formula & space group & case & method & result \\
\hline
WReTe4 & P-6m2 & on the lattice of TiReTe4 & rev-vdW-DF2 & mean nearest-neighbor separation 2.731 Å; avg. NN distance at the W site (6 neighbors) 2.761 Å \\
Pb2FeNbO6 & P4/mmm & same cell size and shape as Ba2FeNbO6 & PBEsol & mean nearest-neighbor separation 2.135 Å; avg. NN distance at the Pb site (12 neighbors) 2.867 Å \\
InGaAl2Se6 & R3 & +2.4% biaxial strain in the (0001) plane, other dimensions held & PBE & mean nearest-neighbor separation 2.631 Å; shortest center-to-vertex distance in the Se coordination polyhedron 2.600 Å; first-shell Se bond distance (max.) 2.874 Å \\
HfTa2MoC4 & R3m & under uniaxial strain of +3% in the [1-100] direction, other dimensions fixed & r2SCAN & mean nearest-neighbor separation 2.238 Å; shortest center-to-vertex distance in the Hf coordination polyhedron 2.280 Å; first-shell Hf bond distance (max.) 2.335 Å \\
CsCl-type CsBr & Pm-3m & under biaxial strain of +2.4% in the (110) plane, other dimensions fixed & PBEsol & mean nearest-neighbor separation 3.707 Å; shortest center-to-vertex distance in the Br coordination polyhedron 3.707 Å; first-shell Br bond distance (max.) 3.766 Å \\
Th3Tl5 & Cmcm & under biaxial strain of +1% in the (001) plane, other dimensions fixed & r2SCAN & mean nearest-neighbor separation 3.183 Å; shortest center-to-vertex distance in the Th coordination polyhedron 3.159 Å; first-shell Th bond distance (max.) 3.656 Å \\
GeInSbTe4 & - & nanosheet & PBEsol & mean nearest-neighbor separation 2.908 Å; thickness d from the bottommost to the topmost atom 10.64 Å; lattice parameter a 4.191 Å; avg. NN distance at the In site (6 neighbors) 2.980 Å \\
ordered Sc0.8In0.2N & R-3m & under biaxial strain of +3% in the (0001) plane, other dimensions fixed & PBEsol & mean nearest-neighbor separation 2.286 Å; shortest center-to-vertex distance in the In coordination polyhedron 2.342 Å; first-shell In bond distance (max.) 2.342 Å \\
SnSc2Se2Te2 & - & sheet & rVV10 & mean nearest-neighbor separation 2.836 Å; thickness d from the bottommost to the topmost atom 11.15 Å; lattice parameter a 4.033 Å; avg. NN distance at the Sc site (6 neighbors) 2.870 Å \\
Ag5Ge2 & R-3m & under biaxial strain of +1% in the (10-10) plane, other dimensions fixed & PBEsol & mean nearest-neighbor separation 2.677 Å; shortest center-to-vertex distance in the Ag coordination polyhedron 2.642 Å; first-shell Ag bond distance (max.) 3.445 Å \\
Sb2Te3 & Pnma & under biaxial strain of +3% in the (100) plane, other dimensions fixed & PBE+D3(BJ) & mean nearest-neighbor separation 2.905 Å; shortest center-to-vertex distance in the Te coordination polyhedron 2.844 Å; first-shell Te bond distance (max.) 3.393 Å \\
4H-ZnSe & P63mc & +3.6% biaxial strain in the (0001) plane, other dimensions held & PBEsol & mean nearest-neighbor separation 2.477 Å; shortest center-to-vertex distance in the Se coordination polyhedron 2.473 Å; first-shell Se bond distance (max.) 2.510 Å \\
PdNi7Ge4Si4 & Pm & under biaxial strain of +2.25% in the (001) plane, other dimensions fixed & PBE & mean nearest-neighbor separation 2.364 Å; shortest center-to-vertex distance in the Si coordination polyhedron 2.311 Å; first-shell Si bond distance (max.) 2.724 Å \\
TiTaRuAl & P4mm & on the lattice of TiTaRuCo & r2SCAN & mean nearest-neighbor separation 2.617 Å; avg. NN distance at the Al site (14 neighbors) 2.858 Å \\
Zn2GeSiN4 & Pc & +3% biaxial strain in the (010) plane, other dimensions held & PBEsol & mean nearest-neighbor separation 1.864 Å; shortest center-to-vertex distance in the Zn coordination polyhedron 2.069 Å; first-shell Zn bond distance (max.) 2.112 Å \\
melonite (NiTe2) & - & under biaxial strain of +1.5% in the (10-10) plane, other dimensions fixed & PBE+D3(BJ) & mean nearest-neighbor separation 2.586 Å; shortest center-to-vertex distance in the Te coordination polyhedron 2.586 Å; first-shell Te bond distance (max.) 2.591 Å \\
TaSnSe2S2 & - & nanosheet & r2SCAN & mean nearest-neighbor separation 2.532 Å; thickness d from the bottommost to the topmost atom 3.386 Å; lattice parameter a 3.560 Å; lattice constant b 6.603 Å; avg. NN distance at the Sn site (6 neighbors) 2.813 Å \\
WSnSe4 & - & nanosheet & PBEsol & mean nearest-neighbor separation 2.555 Å; thickness d from the bottommost to the topmost atom 3.083 Å; lattice parameter a 3.530 Å; lattice constant b 6.797 Å; avg. NN distance at the W site (6 neighbors) 2.533 Å \\
Mg5ZnO6 & P31m & +1.5% shear strain between [11-20] and [0001] & PBE & mean nearest-neighbor separation 1.987 Å; shortest center-to-vertex distance in the Mg coordination polyhedron 1.982 Å; first-shell Mg bond distance (max.) 2.004 Å \\
OsBC & P-6m2 & on the lattice of MnBC & PBE & mean nearest-neighbor separation 1.884 Å; avg. NN distance at the Os site (12 neighbors) 2.449 Å \\
HfSi4C5 & R3m & same cell size and shape as TiSi4C5 & PBE & mean nearest-neighbor separation 1.892 Å; avg. NN distance at the Hf site (4 neighbors) 2.086 Å \\
W3AlC2 & P63/mmc & +1.12% shear strain between [11-20] and [0001] & PBEsol & mean nearest-neighbor separation 2.223 Å; shortest center-to-vertex distance in the C coordination polyhedron 2.096 Å; first-shell C bond distance (max.) 2.180 Å \\
PbGeSi14 & P-42m & under biaxial strain of +2% in the (100) plane, other dimensions fixed & PBEsol & mean nearest-neighbor separation 2.410 Å; shortest center-to-vertex distance in the Ge coordination polyhedron 2.416 Å; first-shell Ge bond distance (max.) 2.416 Å \\
As2O5 & Fdd2 & +2.4% biaxial strain in the (100) plane, other dimensions held & PBEsol & mean nearest-neighbor separation 1.686 Å; shortest center-to-vertex distance in the As coordination polyhedron 1.624 Å; first-shell As bond distance (max.) 1.782 Å \\